First-principles data

At the DFT (r2SCAN) level, CHfNV (space group P4/mmm, no. 123) (remark: doubtful) shows a magnetic moment of 0.40 μB per atom.

According to DFT (PBE), O6RuSr2Ti (space group P4/mmm, no. 123) (external pressure of 8 GPa) (remark: doubtful) has a magnetic moment of 0.07 μB per atom.